DFT results

Formula & Symmetry & System & Functional & Remark & Result & expt. \\
\hline
tetragonal SrCa$_6$Pb & P4/mmm & neutral interstitial Ca (Ca$_{\mathrm{i}}$), vs. pure elements, 32 atoms/cell & GGA-PBEsol & - & formation energy 1.49 eV & - \\
trigonal PtPdNi$_2$Si$_2$ (11$\bar{2}$0) & P3m1 & film thickness 3.9 Å & GGA-PBEsol & - & density of states within about 0.2 eV of the Fermi level 0.696 states/eV per atom & - \\
rhombohedral indium gallium zinc oxide (11$\bar{2}$0) & R3m & film thickness 6.7 Å & GGA-PBE & - & surface energy 0.93 J/m2 & - \\
orthorhombic Li$_4$SrCaNb$_4$O$_{14}$ & Amm2 & - & r²SCAN+rVV10 & - & computed band gap 2.42 eV & - \\
orthorhombic WCoSi (1 0 0) & Pnma & film thickness 6.0 Å & GGA-PBEsol & - & density of states within about 0.2 eV of the Fermi level 0.712 states/eV per atom & - \\
rhombohedral Li$_3$Ga$_2$ (0001) & R$\bar{3}$m & film thickness 9.2 Å & GGA-PBEsol & - & surface energy 1.95 J/m2 & - \\
antifluorite Mg2Ge & Fm-3m & - & PET-MAD-S 1.6 (machine-learned potential) & - & longitudinal speed of sound in a polycrystal 6.098 km/s; transverse speed of sound in a polycrystal 3.829 km/s; elastic Debye temperature 451.3 K & Debye temperature = 492 K (single crystal, from elastic constants) \\
trigonal InGaAsSb & P3m1 & Pb atom occupying a Ga lattice site (PbGa), substituted fraction x = 1/9 & PET-OMat-S (machine-learned potential) & - & substitution energy 0.53 eV & - \\
cubic Cd$_4$TeSe$_3$ & P$\bar{4}$3m & - & GGA-PBE & - & volume 31.4 Å³/atom & - \\
tetragonal PbSnO$_2$ & P4mm & isolated sheet, 3L & r²SCAN+rVV10 & doubtful: the gap is so narrow that the bands may be crossed or inverted & computed band gap 0.13 eV & - \\
tetragonal Al$_5$P$_3$Sb$_2$ & I$\bar{4}$m2 & Zn atom occupying an Al lattice site (ZnAl) (site 2 of 3), x_Zn = 4% & GGA-PBEsol & doubtful & net spin moment of the cell 0.363 μB; largest spin moment on one atom 0.015 μB & - \\
GeSb2Se2Te2 & - & neutral Te vacancy (3-fold site) in a sheet, 28-atom cell & DFT-LDA & doubtful & electron affinity 4.35 eV & - \\
GeSi5 & P2/m & Al substituting for Ge, 1 in 4 & GGA-PBEsol & doubtful & lattice constant c 9.518 Å & - \\
MgCdZn4O6 & P1 & - & GGA-PBE & - & computed widest gap near the Fermi level 0.773 eV; computed gap between filled and empty levels 0.773 eV & - \\
orthorhombic ZrHf$_2$O$_6$ & C222 & - & GGA-PBEsol & - & lattice constant a 6.163 Å; lattice constant b 10.68 Å; lattice constant c 6.769 Å; density 4.055 g/cm³; mean distance to the nearest neighbour 1.947 Å; mean distance from Zr to its 4 nearest neighbours 1.946 Å & - \\
monoclinic BiSbTe$_3$ & P2$_1$/m & - & PBE+D3(BJ) & - & volume 32.5 Å³/atom & - \\
trigonal NbWSTe$_3$ & P3m1 & Sb atom occupying a Te lattice site (SbTe) (site 3 of 3), substituted fraction x = 1/12 & PET-OMAD-S (machine-learned potential) & doubtful: it includes the strain energy of another functional's geometry & substitution energy 0.62 eV & - \\
tetragonal Hf$_2$GeSiO$_8$ & I$\bar{4}$m2 & - & HSE06@PBE & - & computed widest gap near the Fermi level 6.811 eV; computed gap between filled and empty levels 6.811 eV & - \\
orthorhombic Li$_2$CdGeO$_4$ & C222$_1$ & neutral Cd monovacancy (VCd), 32-atom simulation cell & GGA-PBE & - & computed widest gap near the Fermi level 2.330 eV; computed gap between filled and empty levels 0.000 eV & - \\
orthorhombic MgScGaO$_4$ & Imma & neutral Ga monovacancy (VGa), vs. pure elements, 28 atoms/cell & DFT-LDA & doubtful: it includes the strain energy of another functional's geometry & formation energy 9.63 eV & - \\
orthorhombic In$_2$NP (1 0 0) & Pmn2$_1$ & film thickness 5.7 Å & GGA-PBEsol & - & mean distance to the nearest neighbour 2.215 Å; distance between the film's outermost nuclei 4.694 Å; shortest distance between two atoms 2.074 Å & - \\
Li4NH & - & (001) film, about 10 Å thick, with Na for the outermost Li & BLYP & - & electron affinity 0.76 eV & - \\
K2O6BrCl & R3m & - & r²SCAN & - & lattice constant a 5.863 Å; lattice constant c 16.77 Å & - \\
hcp elemental rhodium (11$\bar{2}$0) & P6$_3$/mmc & film thickness 6.8 Å & GGA-PBE & - & surface energy 2.39 J/m2 & - \\